DFT results

wurtzite Al0.67Sc0.33N with La on 16.7% of the cation sites, (0001) film at 0% biaxial strain, one quasi-random Al24Sc16La8N48 cell by r2SCAN+rVV10 => cell volume normalized per cation site 26.08 Å³, ratio of lattice constants c/a 1.510, average internal cell parameter u, in units of c 0.3998, in-plane film stress, averaged over the two in-plane directions (tensile > 0) 0.0 GPa
wurtzite AlN with Mg on 25% of the cation sites and Ta on 12.5% of the cation sites, (0001) film at -3% biaxial strain, one quasi-random Al30Mg12Ta6N48 cell by r2SCAN+rVV10 => cell volume normalized per cation site 21.85 Å³, ratio of lattice constants c/a 1.660, average internal cell parameter u, in units of c 0.3752, in-plane film stress, averaged over the two in-plane directions (tensile > 0) -11.3 GPa
gallium-doped wurtzite Al0.67Sc0.33N (8.33% of cation sites), film orientation (0001), -2% biaxial strain, single quasi-random Al28Sc16Ga4N48 supercell, lowest unconstrained path located for switching 48 formula units by r2SCAN+rVV10 => cell volume per cation at the saddle point 23.13 Å³, c/a ratio at the transition state 1.629, calculated bandgap energy (at the transition state) 3.6 eV
cobalt-doped Hf0.5Zr0.5O2, antipolar orthorhombic phase (Pbca), 9.38% of cation sites doped, 4.69% of oxygen sites vacant as compensation, zero external stress, random alloy modelled by one Zr15Hf14Co3O61 SQS by r2SCAN+rVV10 => cell volume normalized per cation site 33.24 Å³, net spin moment per supercell from a spin-parallel start 9 μ_B
h-BN-like bulk AlN (layers kept flat) with 4.17% cation-site Hf and 4.17% anion-site C substitution, zero external stress, random alloy modelled by one Al46Hf2C2N46 SQS by r2SCAN+rVV10 => cell volume normalized per cation site 19.89 Å³, ratio of lattice constants c/a 1.265
wurtzite GaN with Zr on 6.25% of the cation sites and compensating vacancies on 2.08% of the cation sites, stress-free, one quasi-random Ga44Zr3N48 cell by r2SCAN+rVV10 => cell volume normalized per cation site 23.13 Å³, ratio of lattice constants c/a 1.619, average internal cell parameter u, in units of c 0.3811
polar Pca2₁ phase of Hf0.5Zr0.5O2 with 6.25 cat.% Ce, (111) layer biaxially strained by -2%, one Hf15Zr15Ce2O64 quasirandom cell, no configurational averaging by r2SCAN+rVV10 => cell volume normalized per cation site 33.25 Å³, ⟨δ_polar⟩ of the anions from fluorite sites 0.288 Å, in-plane film stress, averaged over the two in-plane directions (tensile > 0) -8.1 GPa
polar orthorhombic Hf0.5Zr0.5O2 (space group 29) with cation-site Eu at 6.25% and compensating O vacancies on 1.56% of the O sublattice, zero external stress, random alloy modelled by one Hf15Zr15Eu2O63 SQS by r2SCAN+rVV10 => cell volume normalized per cation site 33.97 Å³, ⟨δ_polar⟩ of the anions from fluorite sites 0.275 Å
antipolar orthorhombic (Pbca) HfO2 doped with 75 cat.% Zr, zero external stress, random alloy modelled by one Zr24Hf8O64 SQS by r2SCAN+rVV10 => cell volume normalized per cation site 33.45 Å³
antipolar orthorhombic (Pbca) Hf0.5Zr0.5O2, clamped to the polar phase's (001) plane at +3% biaxial strain, in its own lowest orientation, one quasi-random Hf16Zr16O64 cell by r2SCAN+rVV10 => cell volume normalized per cation site 34.32 Å³, in-plane film stress, averaged over the two in-plane directions (tensile > 0) 11.4 GPa
polar orthorhombic (Pca21) HfO2, clamped to the polar phase's (011) plane at 0% biaxial strain, in its own lowest orientation by r2SCAN+rVV10 => cell volume normalized per cation site 33.10 Å³, in-plane film stress, averaged over the two in-plane directions (tensile > 0) 0.0 GPa
rock salt GaN with Mg on 8.33% of the cation sites and Ti on 8.33% of the cation sites, stress-free, one quasi-random Ga40Mg4Ti4N48 cell by r2SCAN+rVV10 => cell volume normalized per cation site 18.83 Å³
Sc-doped monoclinic Hf0.5Zr0.5O2 (P21/c) with Sc on 6.25% of cation sites and charge-compensating vacancies on 1.56% of O sites, in-plane lattice fixed to the polar phase's (111) plane at -1% biaxial strain, most stable orientation of this phase, one Hf15Zr15Sc2O63 special quasirandom structure by r2SCAN+rVV10 (remark: the monoclinic phase is strongly distorted) => cell volume normalized per cation site 34.75 Å³, in-plane film stress, averaged over the two in-plane directions (tensile > 0) 0.5 GPa
polar orthorhombic ZrO2 (space group 29) with cation-site Mg at 3.12% and compensating O vacancies on 1.56% of the O sublattice, in-plane lattice fixed to the polar phase's (111) plane at 0% biaxial strain, most stable orientation of this phase, one Zr31MgO63 special quasirandom structure by r2SCAN+rVV10 => cell volume normalized per cation site 33.93 Å³, in-plane film stress, averaged over the two in-plane directions (tensile > 0) 0.3 GPa
polar Pca2₁ phase of ZrO2 with 18.8 cat.% Ti, σ = 0, one Zr26Ti6O64 SQS supercell, coherent polarization reversal with polar/spacer layer exchange by r2SCAN+rVV10 (remark: another path to the same state is lower) => cell volume per cation at the saddle point 35.10 Å³, calculated bandgap energy (at the transition state) 3.7 eV
non-polar orthorhombic (Pbcn) HfO2 with Ce on 6.25% of the cation sites, clamped to the polar phase's (001) plane at -3% biaxial strain, in its own lowest orientation, one quasi-random Hf30Ce2O64 cell by r2SCAN+rVV10 => cell volume normalized per cation site 36.08 Å³, in-plane film stress, averaged over the two in-plane directions (tensile > 0) -6.5 GPa
boron-doped wurtzite Al0.75Sc0.25N (8.33% of cation sites), film orientation (0001), biaxial strain 0%, one Al32Sc12B4N48 SQS, switching path: uniform, via layered hexagonal by r2SCAN+rVV10 => cell volume per cation at the saddle point 20.28 Å³, c/a ratio at the transition state 1.422, calculated bandgap energy (at the transition state) 2.2 eV
calcium and germanium co-doped zinc blende GaN, 8.33 at.% Ca and 8.33 at.% Ge on the cation sublattice, zero external stress, random alloy modelled by one Ga40Ca4Ge4N48 SQS by r2SCAN+rVV10 => cell volume normalized per cation site 23.45 Å³
polar o-phase ZrO2 (Pca2_1) doped with La on 6.25% of cation sites, with 1.56% of the O sites vacant for charge compensation and a further 1.56% vacant uncompensated, zero external stress, random alloy modelled by one Zr30La2O62 SQS by r2SCAN+rVV10 => cell volume normalized per cation site 34.44 Å³, ⟨δ_polar⟩ of the anions from fluorite sites 0.275 Å
lutetium-doped wurtzite Al0.67Sc0.33N (4.17% of cation sites), zero external stress, random alloy modelled by one Al30Sc16Lu2N48 SQS by r2SCAN+rVV10 => cell volume normalized per cation site 23.43 Å³, ratio of lattice constants c/a 1.518, average internal cell parameter u, in units of c 0.3979
layered hexagonal AlN alloyed with Er (50% of the cation sublattice), flat layers imposed, zero external stress, random alloy modelled by one Al24Er24N48 SQS by r2SCAN+rVV10 => cell volume normalized per cation site 26.35 Å³, ratio of lattice constants c/a 1.285
polar orthorhombic (Pca21) HfO2 with Si on 12.5% of the cation sites, with the dopants filling adjacent cation planes in turn, normal to the polar phase's a axis, stress-free, Hf28Si4O64 cell, lowest unconstrained path found for polarization reversal in 32 formula units by r2SCAN+rVV10 (remark: the saddle is unconfirmed) => cell volume per cation at the saddle point 33.49 Å³, calculated bandgap energy (at the transition state) 4.7 eV
wurtzite ZnO with Sc on 4.17% of the cation sites and compensating vacancies on 2.08% of the cation sites, stress-free, one quasi-random Zn45Sc2O48 cell by r2SCAN+rVV10 => cell volume normalized per cation site 23.47 Å³, ratio of lattice constants c/a 1.587, average internal cell parameter u, in units of c 0.3853
wurtzite GaN with Ca on 16.7% of the cation sites and Ta on 8.33% of the cation sites, stress-free, one quasi-random Ga36Ca8Ta4N48 cell, lowest unconstrained path found for polarization reversal in 48 formula units by r2SCAN+rVV10 => cell volume per cation at the saddle point 25.36 Å³, c/a ratio at the transition state 1.623, calculated bandgap energy (at the transition state) 1.6 eV